- Cu-doped Σ9 (221)[1-10] symmetric tilt grain boundary of fcc Al, solute concentration at the boundary of 1 atom/0.96 nm²: RPBE (remark: the same calculation in r2SCAN missed its lab check) min E_seg vs. substitutional solute in bulk Al (E_seg < 0: segregation favored) -0.28 eV